Simulation summary

Q: What does r2SCAN+rVV10 give for the (10-14) surface of Mg5TeSe3S (R3m)?
A: The surface energy per unit area is 0.7 J/m².

Task: estimate the r2SCAN+rVV10 result for the (100) surface of PtSbAs (P213).
Answer: surface energy per unit area 1.2 J/m²